With r2SCAN meta-GGA, we obtain for Nb₂MgB₂ [No. 127] a ΔHf of -0.35 eV atom⁻¹.
With r2SCAN+U, we obtain for the (512̄) face of Cr₅La₅O₁₄ [No. 5] a surface formation energy of 1.38 J/m^2.
Calculations on MoW₂N₅ [No. 8] with r2SCAN meta-GGA yield a mass per unit volume of 11.05 g/cm³ and an atomisation energy per atom of 6.13 eV atom⁻¹.
Calculations on BiCaK [No. 129] with HSE06 hybrid DFT yield a computed smallest direct band-gap energy Eg,dir of 1.64 eV and a computed Eg^SOC of 1.20 eV.
With r2SCAN meta-GGA, we obtain for silver aluminate (AgAlO₂) [No. 69] a net magnetic moment μ of 0.00 μ_B/atom.
Calculations on ReOsBaNaO₆ [No. 216] with HSE06 hybrid DFT yield a computed smallest direct band-gap energy Eg,dir of 1.24 eV, a mass per unit volume of 8.62 g/cm³ and a formation energy ΔEcp relative to the most competing phases of 159 meV/atom.
Calculations on the (110) face of InGe₁₄As [No. 216] with r2SCAN meta-GGA yield a WF of 4.80 eV.
With r2SCAN meta-GGA, we obtain for TlPr2MnTe5 [Pbam] a mass per unit volume of 6.50 g/cm³, a formation energy ΔEcp relative to the most competing phases of 62 meV/atom and an electronic DOS g(EF) of 0.07 per eV per atom.